## monoclinic Sc2Mn2Ga2C (space group C2/m), (010) face, 8.2 Å film
PBEsol results
net magnetic moment μ: 0.32 Bohr magnetons per atom

## tetragonal MnPd2Ga (space group I4/mmm), (100) face, 5.9 Å film
PBEsol results
net magnetic moment μ: 1.08 Bohr magnetons per atom

## silver nickelate (AgNiO2), (001) film, about 7 Å thick (on the ordered crystal's own axes), with Na for the outermost Ag
HSE06 results
remark: doubtful: the run may have ended in a false, metastable or unconverged electronic or spin state
net magnetic moment μ: 0.08 Bohr magnetons per atom

## Fe8Co2Si (space group C2/m)
HSE06 results
net magnetic moment μ: 2.35 Bohr magnetons per atom

## rhombohedral Mn3Ga4 (space group R-3m), (0001) face, 19.5 Å film
HISS results
net magnetic moment μ: 1.59 Bohr magnetons per atom

## trigonal UCu2P2 (space group P-3m1), (11-20) face, 5.8 Å film
PBEsol+D3(BJ)-ATM results
net magnetic moment μ: 0.40 Bohr magnetons per atom

## triclinic KAgReBr3Cl3 (space group P1)
r2SCANh results
net magnetic moment μ: 0.33 Bohr magnetons per atom

## orthorhombic VPd2 (space group Immm), (100) face, 4.0 Å film
PBEsol results
net magnetic moment μ: 0.26 Bohr magnetons per atom

## tetragonal Sc4FeCo3 (space group I4/mmm), (100) face, 10.8 Å film
HISS results
net magnetic moment μ: 0.30 Bohr magnetons per atom

## tetragonal TiAu2Cu (space group P4/mmm)
HSE06 results
net magnetic moment μ: 0.24 Bohr magnetons per atom

## Co4InO8 (space group F-43m), (001) surface, 8.1 Å film
r2SCAN results
net magnetic moment μ: 0.08 Bohr magnetons per atom

## tetragonal Mg3MnO4 (space group I4/mmm), (100) face, 4.3 Å film
r2SCAN+rVV10 results
remark: not the ground state
net magnetic moment μ: 0.62 Bohr magnetons per atom

## Zr6PdSe2, (10-10) film, about 13 Å thick (on the ordered crystal's own axes), with Ti for the outermost Zr
HISS results
net magnetic moment μ: 0.27 Bohr magnetons per atom

## tetragonal HfMoO4 (space group I41/amd), (110) face, 5.3 Å film
HISS results
net magnetic moment μ: 0.33 Bohr magnetons per atom

## IrCo2Al (space group P4/mmm), (110) surface, 3.7 Å film
LDA results
net magnetic moment μ: 0.71 Bohr magnetons per atom

## Ni2Fe2CoPd2 (space group Pm)
r2SCAN results
net magnetic moment μ: 1.41 Bohr magnetons per atom

## CePd2Si2 (space group I4/mmm), (100) surface, 6.2 Å film
PBEsol results
net magnetic moment μ: 0.15 Bohr magnetons per atom

## NbRu2Fe (space group P4/mmm), (110) surface, 6.6 Å film
mBEEF results
net magnetic moment μ: 0.94 Bohr magnetons per atom

## tetragonal RhCo2Ni2Al5 (space group P4/mmm)
OFR2 results
net magnetic moment μ: 0.08 Bohr magnetons per atom

## rhombohedral Zr3VS8 (space group R-3m)
PBEsol results
net magnetic moment μ: 0.08 Bohr magnetons per atom

## monoclinic Ti5MnIr6 (space group P2/m), (001) face, 6.6 Å film
PBEsol results
remark: not the ground state
net magnetic moment μ: 0.28 Bohr magnetons per atom

## IrCo8 (space group I4/mmm), (001) surface, 7.0 Å film
PBEsol results
net magnetic moment μ: 1.62 Bohr magnetons per atom

## double perovskite La2FeCoO6 (space group R-3), (11-20) face, 5.4 Å film
HSE12 results
net magnetic moment μ: 0.70 Bohr magnetons per atom

## triclinic Fe3RuGa2 (space group P1)
r2SCAN results
net magnetic moment μ: 1.49 Bohr magnetons per atom